DFT results

HSE run on Hf3Sc3CoSb2 in P-62m finished: density of electronic states g(E) within roughly 0.2 eV on either side of the Fermi level = 0.913 states/eV per atom
WC run on Ta6ZrRu in I4/mmm, on the lattice of Ta6VRu finished: density of electronic states g(E) within roughly 0.2 eV on either side of the Fermi level = 0.916 states/eV per atom
r2SCAN+D3(BJ) run on PtNb2S4Se2 in C2/m, -2.4% biaxial strain in the (010) plane finished: volume = 19 Å^3/atom
GGA-PBEsol run on TaRh2 in Pnma finished: volume = 15 Å^3/atom
rVV10 run on Nb2MoReSe8 in P3m1 finished: density of electronic states g(E) within roughly 0.4 eV on either side of the Fermi level = 0.571 states/eV per atom
LDA run on Pu2Pt2Ga in P4/mbm (remark: not the ground state) finished: density of electronic states g(E) within roughly 0.2 eV on either side of the Fermi level = 3.004 states/eV per atom, electron spin polarization in an energy window around EF = 80.12 %, maximum local spin moment = 4.536 μB
LDA run on HfTi2Cr2N5 in R3m, +2.4% biaxial strain in the (0001) plane finished: magnetic moment = 0.5 μ_B/atom
HSE06+D3(BJ) run on sudovikovite (platinum(IV) selenide), +0.5% uniaxial strain along [11-20] finished: density of electronic states g(E) within roughly 0.2 eV on either side of the Fermi level = 0.075 states/eV per atom
HSE06+D3(BJ) run on C10H8Br2F2N2Pt in P-1, at 0.5 GPa finished: calculated bandgap energy = 3.4 eV
r²SCAN run on Sr2HfIrO6 in C2/m finished: longitudinal sound speed in the polycrystalline material = 5.540 km/s, isotropic aggregate VS = 2.510 km/s, θD from elastic constants = 358.8 K
GGA-PBEsol run on CsAgC2 in P42/mmc finished: electron effective mass = 0.43 m_e
PBEsol+U run on cubic perovskite BaMoO3 finished: density of electronic states g(E) within roughly 0.2 eV on either side of the Fermi level = 0.366 states/eV per atom, G_VRH = 96.13 GPa, Hill-averaged Young's modulus = 248.2 GPa, single-crystal elastic constant C11 = 341.9 GPa, single-crystal elastic constant C12 = 126.3 GPa, single-crystal elastic constant C44 = 89.05 GPa [measured: shear modulus = 94 GPa (cubic perovskite)]